Q: What does phonons alone in r2SCAN, at 300 K give for InTcZr₂ (space group P4/mmm, No. 123)?
A: The electron mean free path at 300 K is 12.3 nm.

Q: What does phonons alone in PBEsol, at 300 K give for ThMgGe (space group I4/mmm)?
A: The electron mean free path at 300 K is 12.4 nm.

Task: estimate the phonons alone in PBEsol, at 300 K result for N₂SSc₃ (space group P3̄m1, No. 164).
Answer: electron mean free path at 300 K 14.4 nm

Task: estimate the phonons alone in PBEsol, at 300 K result for CrRuTa₂ (space group Fm3̄m, No. 225).
Answer: electron mean free path at 300 K 27.2 nm

Task: estimate the phonons alone in PBEsol, at 300 K result for AsSbTh (space group I4/mmm, No. 139).
Answer: electron mean free path at 300 K 16.3 nm

Q: What does phonons alone in PBEsol, at 300 K give for La2Pd2GeAs (space group P-6m2)?
A: The electron mean free path at 300 K is 3.2 nm.

Q: What does phonons alone in r2SCAN, at 300 K give for OsSc₂ (space group I4/mmm, No. 139)?
A: The electron mean free path at 300 K is 17.4 nm.

Q: What does phonons alone in PBEsol, at 300 K give for AgAl₄Ge₂La (space group R3̄m, No. 166)?
A: The electron mean free path at 300 K is 14.0 nm.

Q: What does phonons alone in PBEsol, at 300 K give for CaPtGe (space group I41md)?
A: The electron mean free path at 300 K is 3.6 nm.

Q: What does phonons alone in PBEsol, at 300 K give for CGaTiV (space group P6̄m2, No. 187)?
A: The electron mean free path at 300 K is 6.4 nm.

Q: What does phonons alone in PBEsol, at 300 K give for KPt₂Te₂ (space group P6₃/mmc, No. 194)?
A: The electron mean free path at 300 K is 10.3 nm.

Q: What does phonons alone in PBEsol, at 300 K give for Ca2N (space group P-3m1)?
A: The electron mean free path at 300 K is 33.4 nm.